Simulation summary

| Formula | Symmetry | System | Method | Electronic density of states near the Fermi level (within about 0.2 eV) [states/eV per atom] | Mean Fermi velocity ⟨v$_F$⟩ [10⁵ m/s] |
|---|---|---|---|---|---|
| CuPtInPb | F-43m | on the lattice of LiPtInPb | SCAN | 0.543 | 7.445 |